With r2SCAN+rVV10//rev-vdW-DF2, we obtain for adsorbed HN(CH3)2 on the Si-terminated (011) facet of PtSi (axes chosen so that b < a < c) (remark: the same calculation in rev-vdW-DF2 missed its lab check) an adsorption energy E_ads (negative = bound) of -1.93 eV and a formation energy relative to CH4(g), NH3(g) and H2(g) of 0.18 eV.
With r2SCAN+rVV10, we obtain for O adatom on clean amorphous Al2O3 (coverage of 0.90 nm⁻²) (remark: not checked against measurements; one small patch, and a learned potential made the glass) an adsorption energy (negative if bound) of -2.28 eV and a ΔE_ads relative to ½ O2(g) of 0.55 eV.
Calculations on W(NtBu)2(NMe2)2 adsorbed on 4H-SiC(0001), with one OH on each top Si atom (coverage 0.56 × 10¹⁴ cm⁻², molecular state) with rev-vdW-DF2//r2SCAN+rVV10 (remark: not checked against measurements; an idealized termination) yield an adsorption energy (negative if bound) of -0.68 eV.
With RPBE-D3//r2SCAN+rVV10, we obtain for the RuO4/anatase TiO2(101) adsorption system with a bare substrate (coverage 0.86 × 10¹⁴ cm⁻², molecular state) (remark: not checked against measurements) an adsorption energy (negative if bound) of -0.71 eV.
With rev-vdW-DF2//r2SCAN+rVV10, we obtain for TaCl5 adsorbed on Ge(100)-(2×1), with one Cl on each dimer atom (coverage 0.78 per nm², intact) (remark: not checked against measurements) an adsorption energy (negative if bound) of -0.35 eV.
Calculations on AlMe2Cl/Si(100)-(2×1):Br with one Br on each dimer atom (coverage 0.85 × 10¹⁴ cm⁻², molecular state) with r2SCAN+rVV10 (remark: not checked against measurements; counts from the monomer, though the vapour can be largely dimers; at best metastable, as a reacted form is lower in r2SCAN+rVV10) yield an adsorption energy (negative if bound) of -0.46 eV.
Calculations on GeCl4 on the hydroxylated (-111) facet of monoclinic-phase HfO2 bearing both terminal (2.3 nm⁻²) and bridging (2.3 nm⁻²) OH (coverage 0.76 × 10¹⁴ cm⁻², molecular state) with HSE06-D3//r2SCAN+rVV10 (remark: not checked against measurements; at best metastable, as a reacted form is lower in r2SCAN+rVV10) yield an adsorption energy (negative if bound) of -1.65 eV.
Calculations on atomic N adsorbed on Ir(111), with a quarter layer of O in fcc hollows (2×2) (coverage of 0.98 nm⁻²) with RPBE (remark: not checked against measurements) yield an adsorption energy (negative if bound) of -4.52 eV and a ΔE_ads relative to ½ N2(g) of 0.54 eV.
Calculations on SiH4 adsorbed on α-cristobalite SiO2(101) with 4.9 Si-CH3 per nm² (coverage 0.61 per nm², intact) with r2SCAN+rVV10 (remark: not checked against measurements) yield an adsorption energy (negative if bound) of -0.16 eV.
With ωB97M-V//r2SCAN+rVV10, we obtain for SiMe2(NMe2)2 adsorbed on β-Si3N4(0001) with 6.0 NH2 and 6.0 NH per nm² (coverage 0.67 per nm², intact) (remark: not checked against measurements) an adsorption energy (negative if bound) of -0.64 eV.
With RPBE//rev-vdW-DF2, we obtain for Rh(acac)(CO)2 adsorbed on Rh(111) precovered with 5.7 NH per nm² (1.57 nm² cell, acac: acetylacetonate) (remark: the same calculation in rev-vdW-DF2 missed its lab check on clean surfaces) an adsorption energy E_ads (negative = bound) of -0.19 eV and a ΔE_ads relative to the clean surface (positive = weaker adsorption) of 0.48 eV.
With optB88-vdW//rev-vdW-DF2, we obtain for MoOBr3 adsorbed on Si-terminated Mo3Si(110) (remark: the same calculation in rev-vdW-DF2 missed its lab check; some starts fell apart, so it may be short-lived) an adsorption energy E_ads (negative = bound) of -3.53 eV and a formation energy relative to Mo(s), HBr(g), H2O(g) and H2(g) of -4.55 eV.
With r2SCAN+rVV10//rev-vdW-DF2, we obtain for Al(N(CH3)2)2F adsorbed on Al/Co-terminated CoAl(110) (remark: the same calculation in rev-vdW-DF2 missed its lab check; the slab's lower magnetic state isn't used) an adsorption energy E_ads (negative = bound) of -2.70 eV and a formation energy referenced to solid Al and gas-phase CH4, NH3, HF and H2 of -0.26 eV.
Calculations on adsorbed CH3Cl on ε-TaN(10-11) (N termination) with r2SCAN+rVV10//rev-vdW-DF2 (remark: the same calculation in rev-vdW-DF2 missed its lab check) yield an adsorption energy E_ads (negative = bound) of -1.26 eV and a formation energy relative to CH4(g), HCl(g) and H2(g) of -0.32 eV.
Calculations on GaEt3 adsorbed on bare Si0.5Ge0.5(100), with buckled dimers (p(2×2)) (coverage 0.82 × 10¹⁴ cm⁻², molecular state) with r2SCAN+rVV10 (remark: this method missed its lab check; one random arrangement of the alloy; at best metastable, as a reacted form is lower in r2SCAN+rVV10) yield an adsorption energy (negative if bound) of -1.26 eV.
With rev-vdW-DF2, we obtain for an acetic acid molecule adsorbed on the bare (100) surface of TiN (coverage 0.86 × 10¹⁴ cm⁻², molecular state) (remark: the same calculation in r2SCAN+rVV10 missed its lab check) an adsorption energy (negative if bound) of -1.05 eV.
With optB88-vdW//rev-vdW-DF2, we obtain for C2H4 on Al-terminated gamma-TiAl(110) (remark: the same calculation in rev-vdW-DF2 missed its lab check) an adsorption energy E_ads (negative = bound) of -0.23 eV and an E_form using CH4 gas and H2 gas as references of 2.09 eV.
Calculations on SiH4 on hydroxylated rutile SnO2 (110) with 4.7 on-top OH and 4.7 bridging OH groups per nm² (coverage 0.78 × 10¹⁴ cm⁻², molecular state) with ωB97M-V//r2SCAN+rVV10 (remark: not checked against measurements; depends on the slab's thickness) yield an adsorption energy (negative if bound) of -0.27 eV.
With optB88-vdW//rev-vdW-DF2, we obtain for C6H6 on Si-terminated C54-TiSi2(111) (remark: the same calculation in rev-vdW-DF2 missed its lab check) an adsorption energy E_ads (negative = bound) of -0.57 eV and an E_form using CH4 gas and H2 gas as references of 5.71 eV.
Calculations on RuO4 adsorbed on hydroxylated bixbyite Y2O3(111), with 3.1 bridging OH per nm² (coverage 0.52 per nm², intact) with RPBE-D3//r2SCAN+rVV10 (remark: not checked against measurements; the gap nearly closes, so it's sensitive to the cell and method) yield an adsorption energy (negative if bound) of -0.99 eV.
Calculations on BuPO3H2 adsorbed on bare monoclinic WO3(001) (coverage 0.92 × 10¹⁴ cm⁻², molecular state) with ωB97M-V//r2SCAN+rVV10 (remark: not checked against measurements) yield an adsorption energy (negative if bound) of -2.46 eV.
With rev-vdW-DF2, we obtain for cyclo-C(CH2CH3)CH2CH2CHCHCH_ads at the Mo(110) surface (remark: this method missed its lab check) an adsorption energy E_ads (negative = bound) of -2.69 eV and an E_form using CH4 gas and H2 gas as references of 4.93 eV.
Calculations on WCl5 adsorbed on a free sheet of graphene (coverage 0.77 per nm², intact) with RPBE-D3//r2SCAN+rVV10 (remark: not checked against measurements) yield an adsorption energy (negative if bound) of -0.53 eV.
With r2SCAN+rVV10, we obtain for SiHMe3 adsorbed on bare RuAl(110) (coverage 1.00 × 10¹⁴ cm⁻², molecular state) (remark: this method missed its lab check; at best metastable, as a reacted form is lower in r2SCAN+rVV10) an adsorption energy (negative if bound) of -0.67 eV.
With optB88-vdW//rev-vdW-DF2, we obtain for H2O on SiCl-covered, Si-terminated CoSi2(111) (SiCl coverage 5.4 nm⁻²) (lateral cell area: 1.12 nm²) (remark: the same calculation in rev-vdW-DF2 missed its lab check on clean surfaces) an adsorption energy E_ads (negative = bound) of -0.48 eV and a ΔE_ads relative to the clean surface (positive = weaker adsorption) of -0.16 eV.
With rev-vdW-DF2//r2SCAN+rVV10, we obtain for WF6 on the clean wurtzite ZnO(10-10) surface (coverage 0.75 × 10¹⁴ cm⁻², molecular state) (remark: not checked against measurements; a bond of the surface opens) an adsorption energy (negative if bound) of -1.55 eV.
Calculations on thiophene adsorbed on bare Co(0001) (coverage 1.19 × 10¹⁴ cm⁻², molecular state) with rev-vdW-DF2 (remark: the same calculation in r2SCAN+rVV10 missed its lab check; at best metastable, as a reacted form is lower in r2SCAN+rVV10) yield an adsorption energy (negative if bound) of -1.78 eV.
Calculations on adsorbed HBr on Si-terminated Mo5Si3(110) with rev-vdW-DF2 (remark: this method missed its lab check) yield an adsorption energy E_ads (negative = bound) of -0.31 eV.
Calculations on Al(CH3CH(CH2)CH3)3 adsorbed on Al/Ir-terminated IrAl(110) with RPBE//rev-vdW-DF2 (remark: the same calculation in rev-vdW-DF2 missed its lab check) yield an adsorption energy E_ads (negative = bound) of 0.44 eV and a formation energy referenced to solid Al and gas-phase CH4 and H2 of 10.09 eV.
Calculations on MoO2Cl2 adsorbed on the clean m-ZrO2(-111) surface (coverage 0.75 × 10¹⁴ cm⁻², molecular state) with RPBE-D3//r2SCAN+rVV10 (remark: not checked against measurements; at best metastable, as a reacted form is lower in r2SCAN+rVV10) yield an adsorption energy (negative if bound) of -2.10 eV.
With RPBE//rev-vdW-DF2, we obtain for AlCl adsorbed on Al-terminated θ-CuAl2(001) precovered with 15.7 Al per nm² (lateral cell area: 1.46 nm²) (remark: the same calculation in rev-vdW-DF2 missed its lab check on clean surfaces; the surface itself rearranges; an adsorbed state may be short-lived) an adsorption energy E_ads (negative = bound) of -1.49 eV and a ΔE_ads relative to the clean surface (positive = weaker adsorption) of -0.16 eV.
With vdW-DF2, we obtain for Ni(acac)2 adsorbed on bare NiSi(010), in the setting Pnma, whose b is the shortest axis (coverage 0.44 × 10¹⁴ cm⁻², molecular state) (remark: not checked against measurements; the thin slab distorts; the surface is metastable, as it has a lower form) an adsorption energy (negative if bound) of -1.52 eV.